First-principles data

PET-MAD-S 1.6+D3(BJ) (machine-learned potential) predicts that Bi3SbSe3Te3 [R3m, No. 160] has a G_VRH of 17.78 GPa, a Hill-averaged Young's modulus of 45.31 GPa, a second-order elastic constant C11 of 67.75 GPa, a second-order elastic constant C12 of 21.91 GPa, a second-order elastic constant C13 of 22.71 GPa and a second-order elastic constant C33 of 39.92 GPa.